Within rVV10, rhombohedral In₃GaSe₂S₂ (R3m, no. 160) (-1.5% strain applied along the [112̄0] axis) is found to have an energy difference ΔE with respect to the unstrained lattice of 1.205 meV atom⁻¹ and a tension-positive uniaxial stress of -0.942 GPa.